Computed values

## the gas-phase dissociation ZrMe4⁻ → ZrMe3⁻ + CH3
ωB97M-V//ωB97X-D3(BJ) results
remark: not checked against measurements
dissociation energy (T = 0 K): 2.85 eV

## the gas-phase dissociation As(OH)2⁻ → As(OH)⁻ + OH
ωB97M-V//ωB97X-D3(BJ) results
remark: not checked against measurements
dissociation energy (T = 0 K): 3.52 eV

## gas-phase dissociation SiH(NEt2)2⁺ → Si(NEt2)2⁺ + H
ωB97M-V//ωB97X-D3(BJ) results
remark: not checked against measurements
dissociation energy (T = 0 K): 3.87 eV

## gas-phase dissociation HfCp2Me⁺ → HfCpMe⁺ + Cp
ωB97M-V//ωB97X-D3(BJ) results
remark: not checked against measurements
dissociation energy (T = 0 K): 5.21 eV

## the gas-phase dissociation PMe2(iPr)⁺ → PMe(iPr)⁺ + CH3
ωB97M-V//ωB97X-D3(BJ) results
remark: not checked against measurements
dissociation energy (T = 0 K): 2.77 eV

## the gas-phase dissociation IrF3Cl⁺ → IrF3 + Cl⁺
ωB97M-V//ωB97X-D3(BJ) results
remark: not checked against measurements; a ground state's spin is unsure
dissociation energy (T = 0 K): 4.32 eV

## the gas-phase dissociation HfO⁺ → Hf + O⁺
ωB97M-V//ωB97X-D3(BJ) results
remark: not checked against measurements; includes a large, rough spin-orbit shift; an atom's spin-orbit lowering may be too small
dissociation energy (T = 0 K): 14.01 eV

## gas-phase reaction HfFCl⁻ → HfF⁻ + Cl
ωB97M-V//ωB97X-D3(BJ) results
remark: not checked against measurements
dissociation energy (T = 0 K): 6.14 eV

## gas-phase dissociation SnH2(py)⁺ → SnH(py)⁺ + H, py: pyridine
ωB97M-V//ωB97X-D3(BJ) results
remark: not checked against measurements
dissociation energy (T = 0 K): 1.54 eV

## NO⁻ → O⁻ + N (gas phase)
ωB97M-V//ωB97X-D3(BJ) results
remark: not checked against measurements
dissociation energy (T = 0 K): 5.20 eV

## the gas-phase dissociation SiF2⁺ → SiF⁺ + F
ωB97M-V//ωB97X-D3(BJ) results
remark: not checked against measurements
dissociation energy (T = 0 K): 3.04 eV

## gas-phase dissociation ZrCpCl⁻ → ZrCl + Cp⁻
ωB97M-V//ωB97X-D3(BJ) results
remark: not checked against measurements; a ground state's spin is unsure
dissociation energy (T = 0 K): 3.88 eV

## gas-phase dissociation Mo(NtBu)Me⁻ → MoMe + NtBu⁻
ωB97M-V//ωB97X-D3(BJ) results
remark: not checked against measurements
dissociation energy (T = 0 K): 4.78 eV

## gas-phase dissociation Ta(O)Me3⁺ → TaMe3⁺ + O
ωB97M-V//ωB97X-D3(BJ) results
remark: not checked against measurements
dissociation energy (T = 0 K): 5.14 eV

## the gas-phase dissociation SnF4(OMe2)⁺ (in loosely held pieces) → SnF3(OMe2) + F⁺
ωB97M-V//ωB97X-D3(BJ) results
remark: not checked against measurements
dissociation energy (T = 0 K): 11.78 eV

## gas-phase reaction GeH2⁻ → GeH⁻ + H
ωB97M-V//ωB97X-D3(BJ) results
remark: not checked against measurements
dissociation energy (T = 0 K): 2.85 eV